Calculated properties

Crystal; Symmetry; Functional; Occupation n_4s per Ga atom; Ga 4s-band center vs. E_F (occupied states) [eV]; Occupation n_4p per Ga atom; Ga 4p-band center vs. E_F (occupied states) [eV]; Occupation n_4s per Ge atom; Ge 4s-band center vs. E_F (occupied states) [eV]
Sr2GaGe6 (strontium gallium germanide); C2/m, #12; r2SCAN; 1.2; -6.87; 2.2; -4.00; 1.4; -8.50